elemental silicon, Mg interstitial, charge +2, Td symmetry, atom: the defect's Mg, with 10 Si as neighbours by RPBE at r2SCAN's lattice => ω_E (stiffest axis, all other atoms clamped, 64-site cell, 1 k-point) 316 cm-1
4H-SiC (P63mc), F on C's site next to P on C's site, 4H polytype, charge 0, C1 symmetry, atom: the defect's F, with 1 Si as neighbours by r2SCAN (remark: the structure may be metastable in r2SCAN) => ω_E (stiffest axis, all other atoms clamped) 720 cm-1, second-highest vibrational wavenumber from the single-atom partial Hessian (all other atoms frozen) 211 cm-1, single-atom vibrational frequency in the softest direction with all other atoms frozen 179 cm-1
gallium mononitride, pair made of a Si atom occupying a Ga lattice site and a native N interstitial, charge 0, Cs symmetry, atom: the defect's N, with 1 N, 1 Si and 1 Ga as neighbours by r2SCAN => ω_E (stiffest axis, all other atoms clamped) 986 cm-1, second-highest vibrational wavenumber from the single-atom partial Hessian (all other atoms frozen) 783 cm-1, single-atom vibrational frequency in the softest direction with all other atoms frozen 314 cm-1
β-trisilicon tetranitride (P6₃/m), pair made of a C atom occupying a N lattice site and a P atom occupying a Si lattice site, charge +1, Cs symmetry, atom: the defect's C, with 1 P and 2 Si as neighbours by PBEsol at r2SCAN's lattice => ω_E (stiffest axis, all other atoms clamped) 916 cm-1
InGaZnO4 (P2/m), N on O's site next to Si on Ga's site, Ga and Zn ordered in rows, charge +2, C1 symmetry, atom: the defect's N, with 1 O, 1 Si, 1 Ga and 1 Zn as neighbours by r2SCAN => ω_E (stiffest axis, all other atoms clamped) 755 cm-1, second-highest vibrational wavenumber from the single-atom partial Hessian (all other atoms frozen) 528 cm-1, single-atom vibrational frequency in the softest direction with all other atoms frozen 495 cm-1
α-Al2O3 (R-3c), C on Al's site next to Cl on O's site, charge +2, C1 symmetry, atom: the defect's C, with 3 O as neighbours by r2SCAN => ω_E (stiffest axis, all other atoms clamped) 1282 cm-1, second-highest vibrational wavenumber from the single-atom partial Hessian (all other atoms frozen) 1254 cm-1, single-atom vibrational frequency in the softest direction with all other atoms frozen 717 cm-1
α-quartz silicon(IV) oxide (P3₂21), pair made of a B atom occupying a Si lattice site and the Cu interstitial, charge 0, C1 symmetry, atom: the defect's B, with 4 O and 1 Cu as neighbours by r2SCAN => ω_E (stiffest axis, all other atoms clamped) 958 cm-1, second-highest vibrational wavenumber from the single-atom partial Hessian (all other atoms frozen) 832 cm-1, single-atom vibrational frequency in the softest direction with all other atoms frozen 690 cm-1
baddeleyite-type hafnium(IV) oxide, B interstitial, charge -1, C1 symmetry, atom: the defect's B, with 1 O and 3 Hf as neighbours by r2SCAN => ω_E (stiffest axis, all other atoms clamped) 887 cm-1, second-highest vibrational wavenumber from the single-atom partial Hessian (all other atoms frozen) 632 cm-1, single-atom vibrational frequency in the softest direction with all other atoms frozen 391 cm-1
aluminium nitride, C atom occupying an Al lattice site, charge +1, C3v symmetry, atom: the defect's C, with 4 N as neighbours by r2SCAN => ω_E (stiffest axis, all other atoms clamped) 726 cm-1, second-highest vibrational wavenumber from the single-atom partial Hessian (all other atoms frozen) 703 cm-1, single-atom vibrational frequency in the softest direction with all other atoms frozen 702 cm-1